Computed values

The reaction OH* + aniline → NHPh* + H2O on amorphous SiO₂ surface with an OH density of 4.1 nm⁻² (simulation cell cross-section 1.45 nm²) was studied in optB88-vdW//r²SCAN+rVV10 (remark: r2SCAN+rVV10 missed its lab check on barriers; one patch of a glass that a learned potential made; the slab has a lower form), where its energy barrier with respect to the adsorbed state equals 1.93 eV and its apparent activation energy relative to the separated reactants equals 0.62 eV.